Calculated properties

formula & symmetry & method & ΔH$_{f}$ [eV/atom] \\
\hline
YZrBi & I4/mmm & r2SCAN+rVV10 & -0.71 \\
C$_{26}$H$_{18}$Cl$_{2}$N$_{2}$Pd & P$\bar{1}$ & r2SCAN+rVV10 & -0.04 \\
La$_{2}$Pd$_{3}$ZnAs$_{4}$ & P$\bar{4}$m2 & DFT (r2SCAN) & -0.93 \\
Sc$_{2}$ZrAg$_{6}$ & C2/m & DFT (r2SCAN) & -0.12 \\
MnNi$_{2}$Rh & P4/mmm & DFT (r2SCAN) & -0.17 \\
HfZrPt$_{2}$Sn$_{2}$ & Pm & DFT (r2SCAN) & -1.12 \\
Mg$_{3}$CdI$_{8}$ & R$\bar{3}$m & r2SCAN+rVV10 & -1.09 \\
FeBAs$_{2}$O$_{6}$ & C2/c & r2SCAN+U+rVV10 & -1.62 \\
Sm$_{3}$TaO$_{7}$ & C222$_{1}$ & DFT (r2SCAN) & -3.65 \\
K$_{4}$NaF$_{6}$ & R$\bar{3}$c & DFT (r2SCAN) & -2.64 \\
Pb$_{2}$PoS & R$\bar{3}$m & r2SCAN+rVV10 & -0.46 \\
Zr$_{3}$CuZn$_{3}$ & Imm2 & DFT (r2SCAN) & -0.24 \\
Hf$_{2}$Fe$_{5}$GeB$_{2}$ & P4/mbm & DFT (r2SCAN) & -0.29 \\
NbPd$_{14}$Zn & P4/mmm & DFT (r2SCAN) & -0.23 \\
Cu2CdTe3O8Cl2 & P2/c & r2SCAN+U+rVV10 & -1.12 \\
Rb$_{2}$As$_{2}$Se$_{3}$S & P1 & r2SCAN+rVV10 & -0.70 \\
La$_{7}$ZnP$_{2}$ & Pmc2$_{1}$ & r2SCAN+rVV10 & -0.77 \\
C$_{20}$H$_{20}$AsF$_{6}$O$_{4}$S$_{12}$ & P$\bar{1}$ & r2SCAN+rVV10 & -0.33 \\
TiNiZn2 & I4/mmm & DFT (r2SCAN) & -0.30 \\
TaMoIr$_{6}$ & P$\bar{6}$m2 & DFT (r2SCAN) & -0.55 \\
HgInI & P3m1 & r2SCAN+rVV10 & -0.29 \\
RuPdAs6 & C2/m & DFT (r2SCAN) & -0.32 \\
WCrB$_{2}$ & I4$_{1}$md & DFT (r2SCAN) & -0.40 \\
C$_{20}$H$_{16}$N$_{2}$O$_{8}$ & P$\bar{1}$ & r2SCAN+rVV10 & -0.34 \\
Hf$_{2}$Ir$_{2}$Al & Immm & DFT (r2SCAN) & -0.95 \\
La2Sc4Ge3O2 & I4/mmm & DFT (r2SCAN) & -1.83 \\
C$_{11}$H$_{8}$Br$_{3}$HgN$_{3}$O & C2/m & r2SCAN+rVV10 & -0.11 \\
HfIr$_{3}$B$_{4}$ & P6$_{3}$/m & DFT (r2SCAN) & -0.56 \\
TlBiF$_{4}$ & P2$_{1}$/m & DFT (r2SCAN) & -2.39 \\
HfZn22 & Fd-3m & DFT (r2SCAN) & -0.06 \\
LaMgPbH & P4/nmm & DFT (r2SCAN) & -0.66 \\
Pt$_{6}$CuSn & P4/mmm & DFT (r2SCAN) & -0.23 \\